Computed values

At the GGA-PBEsol level, BaMn2Sn2 in I4/mmm (remark: without LO-TO splitting) shows a highest phonon wavenumber at q = 0 (without LO–TO splitting) of 213 1/cm.
According to PET-OMat-S (machine-learned potential), AlCo<sub>2</sub>La in R-3m (constrained to the LaPd<sub>2</sub>Al lattice) (remark: without LO-TO splitting) has a highest phonon wavenumber at q = 0 (without LO–TO splitting) of 286 1/cm.
According to PET-OMat-S (machine-learned potential), NaMoTl2F6 in Fm-3m (+1% biaxial strain in the (111) plane) (remark: without LO-TO splitting) has a highest phonon wavenumber at q = 0 (without LO–TO splitting) of 488 1/cm.
According to r²SCAN, Zn8SeTe7 in P3m1 (-3% biaxial strain in the (10-10) plane) (remark: without LO-TO splitting) has a highest phonon wavenumber at q = 0 (without LO–TO splitting) of 236 1/cm.
At the optB88-vdW level, NaMgAsO4 in I-4 (at 20 GPa) (remark: without LO-TO splitting) shows a highest phonon wavenumber at q = 0 (without LO–TO splitting) of 802 1/cm.
At the r²SCAN level, Ge<sub>2</sub>Pt<sub>2</sub>Y in I4/mmm (remark: without LO-TO splitting) shows a highest phonon wavenumber at q = 0 (without LO–TO splitting) of 269 1/cm.
At the HSE level, Mg<sub>2</sub>Pb<sub>2</sub>SeTe<sub>3</sub> in P-4m2 (remark: without LO-TO splitting) shows a highest phonon wavenumber at q = 0 (without LO–TO splitting) of 262 1/cm.
According to PET-MAD-S 1.6 (machine-learned potential), MgSb<sub>2</sub>Sr<sub>2</sub> in Cmc2<sub>1</sub> (remark: without LO-TO splitting) has a highest phonon wavenumber at q = 0 (without LO–TO splitting) of 254 1/cm.
According to r²SCAN, EuTi2Ir2 in I4/mmm (on the lattice of CaTi2Ir2) (remark: without LO-TO splitting) has a highest phonon wavenumber at q = 0 (without LO–TO splitting) of 298 1/cm.
At the GGA-PBEsol level, MoSi2C3 in I-4m2 (remark: without LO-TO splitting) shows a highest phonon wavenumber at q = 0 (without LO–TO splitting) of 781 1/cm.
According to HSE, Ni2Ge in P63/mmc (-1% biaxial strain in the (0001) plane) (remark: without LO-TO splitting) has a highest phonon wavenumber at q = 0 (without LO–TO splitting) of 315 1/cm.
According to GGA-PBEsol, LuYInGa in P4mm (remark: without LO-TO splitting) has a highest phonon wavenumber at q = 0 (without LO–TO splitting) of 153 1/cm.